Calculated properties

[r2SCAN+U] Ba2CaCr2O6 [I4/mmm], at 300 K: cubic-to-harmonic force ratio in percent at classical thermal displacements = 16, four-phonon scattering as a percentage of all scattering of heat-carrying phonons = 5, percentage contribution of tunneling to thermal conductivity = 5